Calculations on Pb substituting for Al (next to 3 As and 1 P) in Al2PAs (space group R3m) (under -1% of biaxial strain in the (0001) plane ({111} on the underlying cubic axes), 1 in 14) with PBEsol (remark: doubtful) yield a cell spin magnetic moment of 0.406 μB and a maximum spin magnetic moment on a single atom of 0.046 μB. Calculations on the neutral Te vacancy (VTe) (6-fold site) in a sheet of Sb₂Te₃ (35 atoms per supercell) with LAK (remark: doubtful: the moment doesn't fit the electron count, so bands are partly filled on this k-mesh) yield a cell spin magnetic moment of 1.5 μB and a maximum spin magnetic moment on a single atom of 0.070 μB.